crystal; system; theory; remark; mean hop length along the easiest endless path [Å]
added oxygen atom in amorphous W₂N; mean across supercells; r2SCAN on a learned potential's geometries; "one hop may have a higher saddle; a learned potential made the glass"; 1.4